Simulation summary

Task: estimate the PBEsol result for rhombohedral Zr3CO (space group R-3) (on the lattice of Zr3NO).
Answer: electronic DOS in a window of about ±0.2 eV centered on the Fermi energy 0.425 states/eV per atom

Task: estimate the PBEsol result for RuCo5 (space group Cmmm).
Answer: electronic DOS in a window of about ±0.2 eV centered on the Fermi energy 1.626 states/eV per atom, spin polarization near E_F -11.01 %, polycrystalline shear modulus in the Voigt-Reuss-Hill approximation 129.9 GPa, Hill-averaged Young's modulus 323.8 GPa, maximum local spin moment 1.290 μ_B and ν (Hill average) 0.246

Task: estimate the r2SCAN result for rhombohedral Al5P4As (space group R-3m).
Answer: electronic DOS in a window of about ±0.2 eV centered on the Fermi energy 0.259 states/eV per atom

Q: What does WC give for tetragonal ScRuIn5 (space group P4/mmm)?
A: The electronic DOS in a window of about ±0.2 eV centered on the Fermi energy is 0.435 states/eV per atom.

Q: What does revTPSS give for tetragonal Ta5Ir4Pd (space group P4/mmm)?
A: The electronic DOS in a window of about ±0.2 eV centered on the Fermi energy is 0.728 states/eV per atom.

Q: What does PBEsol give for tetragonal Hf2Mn (space group I4/mmm)?
A: The electronic DOS in a window of about ±0.2 eV centered on the Fermi energy is 1.438 states/eV per atom, the Fermi-surface average of v_F is 2.508 10⁵ m/s, the polycrystalline shear modulus in the Voigt-Reuss-Hill approximation is 31.79 GPa, the Hill-averaged Young's modulus is 88.52 GPa, the elastic constant C11 is 257.4 GPa and the elastic constant C12 is 76.44 GPa.

Q: What does PBEsol give for cubic W3Au (space group Pm-3n) (remark: doubtful)?
A: The electronic DOS in a window of about ±0.2 eV centered on the Fermi energy is 0.627 states/eV per atom.

Q: What does WC give for tetragonal Ni4PtAl3 (space group P4/mmm)?
A: The electronic DOS in a window of about ±0.2 eV centered on the Fermi energy is 0.435 states/eV per atom.

Task: estimate the r2SCAN+rVV10 result for monoclinic CrPSe4 (space group C2/m).
Answer: electronic DOS in a window of about ±0.2 eV centered on the Fermi energy 0.251 states/eV per atom, spin polarization near E_F 22.52 % and maximum local spin moment 2.889 μ_B

Task: estimate the HISS result for tetragonal Ta4Mn (space group I4/m).
Answer: electronic DOS in a window of about ±0.2 eV centered on the Fermi energy 0.479 states/eV per atom

Q: What does SCAN give for hexagonal SrPd3Au2 (space group P6/mmm)?
A: The electronic DOS in a window of about ±0.2 eV centered on the Fermi energy is 0.550 states/eV per atom.

Q: What does r2SCAN give for infinite-layer SrCuO2 (space group P4/mmm)?
A: The electronic DOS in a window of about ±0.2 eV centered on the Fermi energy is 0.174 states/eV per atom and the Fermi-surface average of v_F is 6.910 10⁵ m/s.